Calculated properties

* I-terminated Si(100)-(2×1) (one I per dimer atom), etch step (*Si)2(*SiI)SiI + F2(g) → (*Si)2SiIF + *SiIF (F2 breaking the Si-Si dimer bond), 1.18 nm² cell: r2SCAN+rVV10 (remark: a ligand bridges two atoms, which the equation doesn't show; includes the strain of a crowded layer; its k-points omit Γ, so the gap may be too wide) E_HOMO of the reacted slab (E_vac = 0, any gas product removed) -5.52 eV, lowest unoccupied orbital energy ε_LUMO of the slab relative to E_vac (post-step, any volatile product removed) -4.13 eV